Simulation summary

O interstitial near the amorphous SiO2/amorphous InGaZnO4 interface, a-InGaZnO4, distance to interface 1: 5.7 Å, bonded neighbors at q = +2: 1 In, 1 O, 1 Zn, at q = -2: 2 Ga, 1 In, 1 Zn | HSE (remark: one site in one model; a metastable level; the defect moves or rebonds away from this site; its depth differs with its charge; this method missed its lab check; includes rebonding) | vertical transition level relative to the a-InGaZnO4 valence band maximum, q = +1 → 0: 3.15 eV | relaxation energy after the vertical transition from charge +1 to 0: 2.03 eV | configuration coordinate displacement ΔQ for the +1/0 transition: 19.7 amu^½ Å